Relaxed structures from a DFT study of Ga on As's site at the Ga core of the perfect 60° dislocation in GaAs (F-43m)

They can include metastable forms and reference structures, such as a clean host or a free molecule. Learned potentials proposed many of the starting structures, and made any amorphous part.

The defect in the dipole's cell (As287Ga289, charge -2), relaxed in r2SCAN:
576
Lattice="18.9511 -19.7375 -0.8986 22.6495 19.7375 0.508 0 0 16.0337" pbc="T T T"
As 23.016 -3.711 0.004
Ga 18.342 -2.878 -0.006
Ga 25.322 -2.87 0.001
Ga 23.18 -6.173 0.136
As 16.105 -3.75 0.085
As 20.641 -16.859 0.216
Ga 23.018 -16.026 0.21
As 23.187 -13.558 0.238
As 25.608 -10.274 0.227
Ga 20.925 -9.453 0.223
As 20.873 -6.993 0.161
As 27.967 -6.917 0.196
Ga 16.271 -6.19 0.225
As 30.369 -3.427 0.153
Ga 16.124 -16.038 0.278
As 16.278 -13.581 0.335
Ga 25.552 -12.764 0.25
Ga 18.577 -12.741 0.271
As 18.622 -10.285 0.27
Ga 27.956 -9.433 0.263
Ga 30.315 -5.975 0.253
Ga 14.071 -9.471 0.394
As 14.014 -7.049 0.395
Ga 11.644 -3.014 0.419
Ga 32.967 -2.762 0.444
As 11.139 -0.639 0.384
As 11.787 -10.27 0.522
Ga 9.473 -6.365 0.627
As 7.16 -7.043 0.731
As 9.47 -3.982 0.748
As 40.426 -0.432 0.67
Ga 36.059 0.409 0.685
As 33.721 -0.387 0.769
Ga 5.166 -2.851 0.88
As 36.479 2.862 0.852
Ga 34.444 7.062 0.976
As 5.707 -0.435 1.076
Ga 8.131 0.333 1.069
Ga 1.191 0.441 1.056
As 8.821 2.745 1.139
Ga 32.111 4.037 1.057
As 32.124 6.416 1.082
Ga 30.428 0.857 1.227
As 29.867 3.218 1.195
As 11.316 6 1.247
Ga 29.813 10.285 1.17
Ga 11.359 3.451 1.263
Ga 13.655 6.923 1.323
Ga 27.564 7.085 1.257
As 13.661 9.439 1.27
As 27.519 9.507 1.27
Ga 25.327 13.597 1.344
Ga 25.473 3.728 1.392
As 18.411 6.146 1.405
As 25.32 6.181 1.353
Ga 20.718 6.979 1.402
As 20.672 9.44 1.377
Ga 16.011 10.258 1.355
Ga 22.976 10.28 1.354
As 16.073 12.734 1.361
As 23.027 12.738 1.383
Ga 18.424 13.558 1.401
As 25.499 16.048 1.423
As 14.449 -0.542 1.542
As 16.258 2.833 1.458
As 23.228 2.859 1.5
Ga 18.564 3.682 1.487
As 18.621 16.023 1.456
Ga 20.991 16.867 1.472
As 21.379 -0.44 1.741
As 28.344 -0.313 1.699
Ga 16.681 0.385 1.661
Ga 23.643 0.416 1.718
As 19.524 -3.716 2.021
As 26.619 -3.643 2.044
Ga 21.801 -2.881 1.978
Ga 14.935 -2.927 2.071
Ga 28.962 -2.721 2.058
Ga 19.534 -16.023 2.232
Ga 22.037 -12.733 2.244
As 22.094 -10.267 2.229
Ga 24.425 -9.448 2.221
As 17.421 -7.014 2.229
As 24.396 -6.973 2.154
Ga 19.7 -6.171 2.157
Ga 26.725 -6.122 2.173
As 17.204 -16.882 2.272
As 19.709 -13.563 2.269
As 29.121 -10.317 2.288
Ga 17.48 -9.462 2.28
As 31.482 -6.887 2.295
Ga 15.171 -12.736 2.352
As 15.196 -10.297 2.381
Ga 12.87 -6.259 2.417
As 12.751 -3.846 2.403
Ga 10.637 -9.512 2.55
Ga 33.864 -6.126 2.452
As 34.024 -3.647 2.507
As 10.613 -7.114 2.605
Ga 36.458 -2.868 2.574
Ga 32.474 0.698 2.588
As 37.012 -0.44 2.728
Ga 39.374 0.416 2.704
Ga 6.071 -6.199 2.759
Ga 8.459 -3.089 2.796
As 6.156 -3.768 2.86
Ga 35.434 3.771 2.862
As 35.531 6.202 2.95
As 33.146 3.049 2.975
As 9.048 -0.722 3.097
As 2.273 -0.413 3.053
Ga 4.647 0.438 3.081
As 5.202 2.866 3.111
Ga 7.65 3.621 3.138
Ga 30.983 7.138 3.112
Ga 28.76 3.916 3.222
As 7.76 6.113 3.161
Ga 10.14 6.893 3.23
As 30.959 9.538 3.161
As 12.672 2.706 3.306
As 28.708 6.329 3.253
Ga 12.492 10.324 3.25
Ga 26.39 10.322 3.285
As 26.421 12.756 3.334
Ga 13.149 0.236 3.425
As 26.598 2.92 3.424
Ga 14.995 3.635 3.42
As 14.884 6.119 3.352
As 21.888 6.157 3.412
Ga 17.217 6.956 3.4
Ga 24.169 7 3.36
As 17.189 9.428 3.365
As 24.115 9.454 3.351
Ga 19.515 10.26 3.383
As 19.576 12.725 3.401
Ga 21.902 13.564 3.4
Ga 24.43 16.891 3.447
As 19.776 2.854 3.515
Ga 22.053 3.699 3.487
As 22.098 16.022 3.464
As 17.905 -0.446 3.713
Ga 20.168 0.407 3.702
Ga 27.12 0.511 3.654
As 24.876 -0.418 3.753
As 23.028 -3.702 4.01
Ga 18.339 -2.881 4.002
Ga 25.338 -2.858 4.003
Ga 23.187 -6.166 4.142
As 16.102 -3.753 4.093
As 20.645 -16.858 4.228
Ga 23.021 -16.025 4.22
As 23.188 -13.557 4.247
As 25.609 -10.273 4.236
Ga 20.926 -9.451 4.23
As 20.878 -6.99 4.169
As 27.962 -6.917 4.203
Ga 16.267 -6.194 4.233
As 30.335 -3.429 4.159
Ga 16.105 -16.044 4.284
As 16.268 -13.584 4.343
Ga 25.553 -12.763 4.259
Ga 18.571 -12.744 4.279
As 18.622 -10.286 4.278
Ga 27.956 -9.433 4.272
Ga 30.306 -5.978 4.263
Ga 14.066 -9.481 4.4
As 14.011 -7.057 4.402
Ga 11.645 -3.012 4.429
As 11.14 -0.637 4.394
As 11.783 -10.29 4.527
Ga 32.867 -2.714 4.485
Ga 9.473 -6.362 4.637
As 33.395 -0.27 4.646
As 7.158 -7.033 4.742
As 40.447 -0.442 4.692
Ga 35.846 0.446 4.688
As 9.471 -3.98 4.758
Ga 5.165 -2.853 4.892
As 36.439 2.866 4.852
Ga 32.144 3.955 5.017
Ga 34.439 7.038 4.977
As 5.704 -0.436 5.09
Ga 8.13 0.332 5.08
Ga 1.205 0.441 5.068
As 8.821 2.745 5.148
As 32.128 6.352 5.075
As 29.899 3.132 5.198
Ga 29.808 10.298 5.184
Ga 11.359 3.452 5.271
As 11.317 6.002 5.255
Ga 13.656 6.923 5.331
Ga 27.552 7.107 5.258
As 13.661 9.442 5.277
As 27.514 9.522 5.276
Ga 25.451 3.735 5.424
As 18.416 6.142 5.417
As 25.315 6.186 5.365
Ga 20.722 6.977 5.415
As 20.675 9.44 5.39
Ga 16.009 10.265 5.356
Ga 22.98 10.278 5.366
As 16.07 12.749 5.36
As 23.028 12.737 5.396
Ga 18.429 13.553 5.409
Ga 25.33 13.591 5.36
As 25.499 16.045 5.439
As 16.262 2.832 5.468
As 23.214 2.858 5.51
Ga 18.57 3.679 5.499
As 18.627 16.015 5.473
Ga 20.998 16.859 5.481
As 14.451 -0.543 5.551
As 21.379 -0.441 5.741
As 28.284 -0.36 5.746
Ga 16.684 0.384 5.672
Ga 23.642 0.417 5.711
As 19.524 -3.716 6.027
Ga 21.802 -2.883 5.983
As 26.613 -3.653 6.055
Ga 14.935 -2.928 6.08
Ga 28.967 -2.769 6.107
Ga 30.259 0.919 6.105
Ga 19.52 -16.027 6.236
As 22.091 -10.269 6.237
Ga 24.422 -9.452 6.229
As 17.421 -7.014 6.236
As 24.392 -6.976 6.163
Ga 19.699 -6.171 6.164
Ga 26.722 -6.132 6.184
As 17.185 -16.886 6.275
As 19.703 -13.566 6.276
Ga 22.032 -12.735 6.251
As 29.12 -10.317 6.296
Ga 17.479 -9.462 6.287
As 31.479 -6.885 6.302
Ga 15.171 -12.735 6.363
As 15.196 -10.297 6.389
Ga 12.87 -6.262 6.424
As 12.752 -3.849 6.41
Ga 33.859 -6.117 6.451
As 34.013 -3.635 6.492
Ga 10.638 -9.519 6.554
As 10.613 -7.119 6.611
Ga 36.445 -2.859 6.577
As 36.94 -0.424 6.682
Ga 39.326 0.415 6.681
Ga 6.072 -6.202 6.774
Ga 8.46 -3.091 6.805
Ga 32.577 0.718 6.776
As 6.158 -3.771 6.87
Ga 35.45 3.778 6.888
As 33.159 3.084 7.005
As 35.532 6.207 6.962
As 9.05 -0.724 7.106
As 2.263 -0.411 7.073
Ga 4.642 0.438 7.095
As 5.2 2.865 7.121
Ga 7.649 3.621 7.148
Ga 30.993 7.122 7.1
Ga 28.751 3.95 7.196
As 7.759 6.113 7.169
As 28.704 6.35 7.242
Ga 10.14 6.893 7.238
As 30.962 9.526 7.159
As 12.672 2.705 7.313
Ga 12.491 10.325 7.259
Ga 26.396 10.306 7.308
As 26.425 12.743 7.349
Ga 13.149 0.234 7.432
As 26.605 2.909 7.429
Ga 14.995 3.634 7.427
As 14.883 6.119 7.358
As 21.893 6.153 7.425
Ga 17.214 6.96 7.404
Ga 24.173 7 7.378
As 17.185 9.435 7.368
As 24.117 9.452 7.364
Ga 19.512 10.264 7.393
As 19.571 12.729 7.415
Ga 21.899 13.565 7.41
As 19.78 2.852 7.53
Ga 22.057 3.695 7.507
As 22.09 16.024 7.482
Ga 24.423 16.893 7.457
As 17.913 -0.445 7.723
Ga 20.18 0.406 7.713
Ga 27.048 0.48 7.705
As 24.822 -0.437 7.765
As 23.018 -3.711 8.018
Ga 18.342 -2.88 8.01
Ga 25.326 -2.873 8.016
As 16.104 -3.752 8.101
As 20.628 -16.861 8.235
Ga 23.01 -16.028 8.227
As 25.605 -10.277 8.244
Ga 20.923 -9.455 8.239
As 20.873 -6.994 8.176
As 27.96 -6.923 8.213
Ga 16.269 -6.194 8.241
Ga 23.18 -6.173 8.15
As 30.348 -3.439 8.185
Ga 16.102 -16.045 8.298
As 23.183 -13.56 8.255
Ga 25.548 -12.767 8.267
Ga 18.568 -12.745 8.288
As 18.619 -10.287 8.286
Ga 27.954 -9.439 8.282
Ga 30.307 -5.988 8.279
As 16.268 -13.586 8.352
Ga 14.066 -9.479 8.409
As 14.012 -7.055 8.41
Ga 11.645 -3.017 8.436
As 11.141 -0.641 8.402
As 11.783 -10.286 8.535
Ga 32.912 -2.749 8.515
Ga 9.473 -6.369 8.644
As 40.378 -0.426 8.7
As 33.522 -0.333 8.705
Ga 35.912 0.419 8.733
As 7.161 -7.05 8.75
As 9.471 -3.985 8.766
Ga 5.167 -2.852 8.898
As 36.449 2.858 8.872
Ga 32.124 3.986 9.041
Ga 34.438 7.042 8.99
As 5.711 -0.437 9.095
Ga 8.134 0.333 9.087
Ga 1.161 0.441 9.075
As 32.121 6.376 9.084
As 8.822 2.745 9.156
As 29.867 3.178 9.183
Ga 29.816 10.277 9.193
Ga 11.36 3.451 9.279
As 11.317 6.001 9.263
Ga 13.655 6.923 9.338
Ga 27.578 7.059 9.294
As 13.66 9.44 9.284
As 27.526 9.487 9.296
Ga 25.478 3.73 9.443
As 18.412 6.145 9.422
As 25.324 6.178 9.38
Ga 20.719 6.977 9.422
As 20.672 9.439 9.395
Ga 16.006 10.271 9.359
Ga 22.976 10.278 9.374
As 23.028 12.735 9.403
As 16.062 12.755 9.363
Ga 18.416 13.57 9.418
Ga 25.328 13.595 9.364
As 25.501 16.046 9.442
As 16.259 2.832 9.476
As 23.234 2.855 9.527
Ga 18.565 3.68 9.506
As 18.597 16.037 9.492
Ga 20.971 16.87 9.491
As 14.45 -0.544 9.558
As 28.279 -0.369 9.743
Ga 16.682 0.384 9.677
Ga 23.651 0.414 9.748
As 21.384 -0.44 9.763
Ga 30.301 0.897 9.843
As 19.525 -3.716 10.037
Ga 21.803 -2.883 9.995
As 26.599 -3.664 10.063
Ga 14.935 -2.929 10.088
Ga 28.948 -2.789 10.114
Ga 19.51 -16.031 10.248
As 22.087 -10.273 10.245
Ga 24.418 -9.458 10.238
As 17.421 -7.013 10.245
As 24.385 -6.983 10.17
Ga 19.7 -6.171 10.174
Ga 26.713 -6.143 10.193
As 17.175 -16.891 10.293
As 19.699 -13.569 10.285
Ga 22.028 -12.739 10.26
As 29.117 -10.324 10.305
Ga 17.479 -9.461 10.296
As 31.476 -6.9 10.313
Ga 15.169 -12.734 10.372
As 15.196 -10.296 10.397
Ga 12.87 -6.264 10.433
As 12.751 -3.85 10.419
Ga 33.856 -6.114 10.462
Ga 10.637 -9.522 10.565
As 10.613 -7.122 10.621
As 33.977 -3.649 10.557
Ga 36.401 -2.839 10.604
Ga 39.272 0.411 10.723
Ga 32.509 0.675 10.73
Ga 6.072 -6.203 10.776
Ga 8.46 -3.091 10.812
As 36.872 -0.4 10.796
As 6.158 -3.771 10.876
Ga 35.433 3.774 10.902
As 33.151 3.053 10.982
As 35.531 6.204 10.97
As 9.05 -0.724 11.114
As 2.266 -0.413 11.06
Ga 4.642 0.438 11.092
As 5.198 2.865 11.125
Ga 31 7.108 11.129
Ga 7.648 3.619 11.153
As 7.757 6.11 11.177
Ga 10.138 6.889 11.245
As 30.964 9.514 11.176
As 12.671 2.706 11.322
Ga 28.814 3.849 11.291
As 28.732 6.277 11.284
Ga 12.489 10.319 11.266
Ga 26.392 10.317 11.302
Ga 13.149 0.235 11.44
Ga 14.994 3.635 11.436
As 14.882 6.12 11.367
As 21.889 6.155 11.43
Ga 17.213 6.963 11.411
Ga 24.17 6.999 11.385
As 17.183 9.437 11.373
As 24.115 9.452 11.37
Ga 19.51 10.264 11.397
As 19.57 12.729 11.414
As 26.423 12.751 11.35
Ga 21.897 13.566 11.413
As 19.777 2.854 11.534
As 26.624 2.9 11.459
Ga 22.056 3.698 11.512
As 22.092 16.024 11.476
Ga 24.424 16.891 11.459
As 17.904 -0.447 11.729
Ga 20.166 0.406 11.72
Ga 27.123 0.484 11.74
As 24.873 -0.428 11.793
As 23.022 -3.708 12.029
Ga 18.34 -2.881 12.019
Ga 25.332 -2.871 12.031
As 16.102 -3.754 12.11
As 20.637 -16.861 12.238
Ga 23.013 -16.029 12.233
Ga 20.925 -9.453 12.248
As 20.875 -6.991 12.186
As 27.939 -6.951 12.223
Ga 16.267 -6.195 12.249
Ga 23.183 -6.171 12.16
As 30.292 -3.511 12.181
Ga 16.091 -16.037 12.31
As 23.181 -13.564 12.262
Ga 25.545 -12.774 12.275
Ga 18.57 -12.742 12.297
As 18.621 -10.285 12.295
As 25.597 -10.288 12.252
Ga 27.941 -9.455 12.29
Ga 30.273 -6.02 12.28
As 16.27 -13.579 12.362
Ga 14.064 -9.483 12.417
As 14.011 -7.058 12.419
Ga 11.646 -3.014 12.445
As 11.141 -0.639 12.41
As 11.782 -10.293 12.545
Ga 32.776 -2.681 12.535
Ga 9.474 -6.365 12.651
As 40.433 -0.439 12.679
As 7.161 -7.041 12.756
As 9.472 -3.982 12.773
Ga 33.212 -0.312 12.752
Ga 35.647 0.473 12.82
Ga 5.164 -2.853 12.905
As 36.441 2.862 12.89
Ga 32.15 3.921 13.043
Ga 34.437 7.033 12.998
As 5.703 -0.436 13.1
Ga 8.129 0.332 13.094
Ga 1.192 0.439 13.069
As 32.131 6.327 13.102
As 8.819 2.744 13.163
Ga 29.813 10.289 13.196
As 29.95 3.01 13.287
Ga 11.358 3.452 13.287
As 11.315 6.001 13.272
Ga 13.654 6.924 13.347
Ga 27.56 7.094 13.27
As 13.659 9.441 13.294
As 27.518 9.513 13.287
As 18.411 6.148 13.43
As 25.321 6.178 13.382
Ga 20.718 6.98 13.429
As 20.671 9.442 13.402
Ga 16.007 10.268 13.368
Ga 22.976 10.281 13.38
As 16.065 12.747 13.371
As 23.025 12.739 13.409
Ga 18.421 13.559 13.42
Ga 25.327 13.594 13.372
As 25.498 16.046 13.449
As 16.259 2.834 13.483
As 23.225 2.858 13.529
Ga 18.565 3.683 13.513
Ga 25.473 3.724 13.457
As 18.618 16.02 13.475
Ga 20.987 16.862 13.49
As 14.45 -0.542 13.567
Ga 16.682 0.386 13.687
Ga 23.632 0.414 13.737
As 21.372 -0.442 13.76
As 28.377 -0.366 13.784
As 19.523 -3.716 14.045
Ga 21.801 -2.883 14.003
As 26.601 -3.664 14.08
Ga 14.935 -2.927 14.097
Ga 28.952 -2.789 14.113
Ga 24.419 -9.456 14.247
As 24.386 -6.982 14.182
Ga 19.7 -6.17 14.182
Ga 26.714 -6.141 14.203
As 17.197 -16.885 14.289
Ga 19.525 -16.026 14.252
As 19.705 -13.566 14.292
Ga 22.033 -12.737 14.268
As 22.089 -10.271 14.254
As 29.119 -10.323 14.314
Ga 17.483 -9.457 14.305
As 17.422 -7.01 14.254
As 31.482 -6.895 14.318
Ga 15.18 -12.723 14.381
As 15.2 -10.287 14.408
Ga 12.871 -6.261 14.441
As 12.752 -3.847 14.428
Ga 30.377 0.834 14.433
Ga 33.874 -6.139 14.485
As 34.036 -3.683 14.477
Ga 10.638 -9.516 14.571
As 10.614 -7.116 14.628
Ga 36.45 -2.857 14.587
As 37.009 -0.425 14.66
Ga 39.36 0.411 14.69
Ga 6.072 -6.201 14.785
Ga 8.459 -3.09 14.82
As 6.156 -3.77 14.884
Ga 32.801 0.753 14.921
Ga 35.472 3.805 14.912
As 35.542 6.229 14.989
As 9.048 -0.723 15.121
As 2.264 -0.41 15.074
Ga 4.641 0.438 15.104
As 5.199 2.865 15.134
As 33.174 3.147 15.078
Ga 30.99 7.12 15.115
Ga 7.648 3.62 15.163
Ga 28.791 3.95 15.216
As 7.757 6.11 15.186
As 30.965 9.525 15.175
As 12.67 2.706 15.33
As 28.702 6.35 15.257
Ga 10.138 6.89 15.256
Ga 12.49 10.324 15.278
Ga 26.394 10.312 15.312
Ga 13.148 0.236 15.449
As 26.639 2.89 15.445
Ga 14.993 3.636 15.444
As 14.882 6.12 15.376
As 21.89 6.156 15.437
Ga 17.213 6.963 15.42
Ga 24.172 7.003 15.387
As 17.182 9.437 15.385
As 24.115 9.455 15.376
Ga 19.51 10.264 15.407
As 19.57 12.729 15.424
As 26.423 12.749 15.359
Ga 21.897 13.567 15.423
As 19.776 2.855 15.542
Ga 22.054 3.697 15.517
As 22.092 16.025 15.488
Ga 24.424 16.895 15.469
As 17.909 -0.444 15.739
Ga 20.173 0.408 15.729
Ga 27.065 0.437 15.707
As 24.821 -0.435 15.777
